orthorhombic Ba2MnO4 [No. 62] / r²SCAN+U / conduction-band density-of-states effective mass: 5.9 m0 / 300 K effective density of conduction-band states N_C: 3.6e+20 per cm³ / energy difference from the first conduction band to the next with the same spin: 0.00 eV / effective mass (holes): 21 m0 / hole density-of-states effective mass: 15 m0 / valence band effective density of states N_v at 300 K: 1.5e+21 per cm³
triclinic C18H12Lu2O14 [No. 2] / r²SCAN+rVV10 / conduction-band density-of-states effective mass: 3.0 m0 / 300 K effective density of conduction-band states N_C: 1.3e+20 per cm³ / CB1–CB2 separation: 0.20 eV / effective mass (holes): 33 m0 / hole density-of-states effective mass: 17 m0 / valence band effective density of states N_v at 300 K: 1.7e+21 per cm³
monoclinic RbIn2MoF8 [No. 12] / r²SCAN+U / conduction-band density-of-states effective mass: 3.1 m0 / 300 K effective density of conduction-band states N_C: 1.4e+20 per cm³ / energy difference from the first conduction band to the next with the same spin: 2.16 eV / absolute energy difference between the majority- and minority-spin conduction band edges: 0.03 eV / effective mass (holes): 2.0 m0 / hole density-of-states effective mass: 1.3 m0
monoclinic Ac4CuO7 [No. 12] / r2SCAN / conduction-band density-of-states effective mass: 3.7 m0 / 300 K effective density of conduction-band states N_C: 1.8e+20 per cm³ / energy difference from the first conduction band to the next with the same spin: 2.19 eV / effective mass (holes): 0.67 m0 / hole density-of-states effective mass: 2.4 m0 / valence band effective density of states N_v at 300 K: 9.3e+19 per cm³
rhombohedral Ba2MgRe2N6 [No. 166] / r2SCAN / conduction-band density-of-states effective mass: 2.1 m0 / 300 K effective density of conduction-band states N_C: 7.4e+19 per cm³ / CB1–CB2 separation: 0.81 eV / effective mass (holes): 1.4 m0 / hole density-of-states effective mass: 1.7 m0 / valence band effective density of states N_v at 300 K: 5.5e+19 per cm³
monoclinic TlMgMnBr5 [No. 15] / r²SCAN+U+rVV10 / conduction-band density-of-states effective mass: 2.0 m0 / 300 K effective density of conduction-band states N_C: 7.3e+19 per cm³ / energy difference from the first conduction band to the next with the same spin: 0.00 eV / effective mass (holes): 2.4 m0 / hole density-of-states effective mass: 4.5 m0 / valence band effective density of states N_v at 300 K: 2.4e+20 per cm³
orthorhombic Rb2ZrTeS2 [No. 63] / r²SCAN+rVV10 / conduction-band density-of-states effective mass: 1.4 m0 / 300 K effective density of conduction-band states N_C: 4.3e+19 per cm³ / CB1–CB2 separation: 0.68 eV / effective mass (holes): 0.95 m0 / hole density-of-states effective mass: 1.5 m0 / valence band effective density of states N_v at 300 K: 4.6e+19 per cm³
LaPrZr2O7 [Imma] / r2SCAN / conduction-band density-of-states effective mass: 0.95 m0 / 300 K effective density of conduction-band states N_C: 2.3e+19 per cm³ / CB1–CB2 separation: 0.58 eV / effective mass (holes): 1.8 m0 / hole density-of-states effective mass: 4.1 m0 / valence band effective density of states N_v at 300 K: 2.1e+20 per cm³
orthorhombic Ce3AuS6 [No. 36] / r2SCAN / conduction-band density-of-states effective mass: 20 m0 / 300 K effective density of conduction-band states N_C: 2.3e+21 per cm³ / energy difference from the first conduction band to the next with the same spin: 0.11 eV / hole density-of-states effective mass: 18 m0 / valence band effective density of states N_v at 300 K: 2e+21 per cm³ / splitting between the top valence band and the next same-spin band: 0.36 eV
tetragonal ordered SrSe0.5S0.5 [No. 129] / r²SCAN+rVV10 / conduction-band density-of-states effective mass: 0.90 m0 / 300 K effective density of conduction-band states N_C: 2.2e+19 per cm³ / CB1–CB2 separation: 0.00 eV / effective mass (holes): 0.81 m0 / hole density-of-states effective mass: 1.5 m0 / valence band effective density of states N_v at 300 K: 4.8e+19 per cm³
monoclinic Cs2VTe2S [No. 12] / r²SCAN+rVV10 / conduction-band density-of-states effective mass: 2.1 m0 / 300 K effective density of conduction-band states N_C: 7.5e+19 per cm³ / CB1–CB2 separation: 0.47 eV / effective mass (holes): 7.4 m0 / hole density-of-states effective mass: 9.3 m0 / valence band effective density of states N_v at 300 K: 7.1e+20 per cm³
tetragonal Li2TlGaSe4 [No. 82] / r²SCAN+rVV10 / conduction-band density-of-states effective mass: 0.28 m0 / 300 K effective density of conduction-band states N_C: 3.8e+18 per cm³ / CB1–CB2 separation: 1.81 eV / effective mass (holes): 0.99 m0 / hole density-of-states effective mass: 2.0 m0 / valence band effective density of states N_v at 300 K: 7.3e+19 per cm³